DFT results

clean NiAl(110) surface, surface Al atom (bonded to 6 Ni and 2 Al, and to N of the adsorbate; 0.2 Å above the adsorbate-free surface's top heavy atom) beside intact adsorbed MeNH2, coverage 1.08 per nm² by r2SCAN+rVV10 → length of the shortest aluminum–nickel bond 2.51 Å, longest Al–Ni bond length 2.68 Å, d_Al-Al 2.88 Å, substrate–adsorbate bond distance d(Al–N) 2.07 Å